Computed values

Ba2 La1 O6 Sb1 (Fm-3m) by r²SCAN => electron band mass 0.54 m0
Ba1 Si1 Zn1 (P6_3/mmc) by HSE (remark: doubtful: it includes the strain energy of another functional's geometry) => heat of formation -0.41 eV/atom
YScO3 (Pnma) by SCAN => onset of the high-absorption region (α ≥ 10/μm) 5.439 eV, reflectance at 589 nm 12.92 %, refractive index at 589 nm 2.122, extinction coefficient k at 589 nm 0.000, refractive index at 193 nm 2.859, extinction coefficient k at 193 nm 1.009
As3 Ga2 In3 Sb2 (Cm) by MACE-MPA-0 (machine-learned potential) => lowest optical phonon frequency at Γ (imaginary shown as negative) 42.93 cm⁻¹